Computed values

DFT-HSE06 gives Pd on Ga's site in zinc-blende GaAs in F-43m (charge -1, spin 1, about C3v symmetry, nucleus: As with 3 Ga at 2.42 to 2.45 Å and 1 Pd at 2.44 Å, 2.44 Å from the atom with the most spin, mean of 3 alike) (remark: the ground state is unsure; sensitive to the k-mesh; the isotropic part lacks core polarization; in a test radical the isotropic part was over 25% off the all-electron value) a ⁷⁵As A-tensor principal value closest to zero of 116 MHz, an intermediate-magnitude principal value of the ⁷⁵As hyperfine tensor of 120 MHz and a largest-magnitude principal value of the ⁷⁵As hyperfine tensor of 218 MHz.